crystal  symmetry  system  theory  result
tetragonal Ag3Sc2  I4/mmm, tetragonal  -  PBEsol  ρλ perpendicular to the c-axis 12.93 10⁻¹⁶ Ω m²; c-axis resistivity–mean free path product 12.86 10⁻¹⁶ Ω m²; isotropic Poisson ratio (VRH) 0.365
tetragonal AgZnZr4  P4/mmm, tetragonal  same cell size and shape as Ti4AgZn  TPSS  calculated band gap 0.00 eV
monoclinic AsGaNa  C2/m, monoclinic  shear strain of +3.38% between the [001] and [010] directions  r²SCAN  softest optical mode frequency at q = 0 (negative if unstable) 84.51 cm⁻¹
Hg3Cu  Pm-3m  -  r²SCAN  volume 20.0 Å³ per atom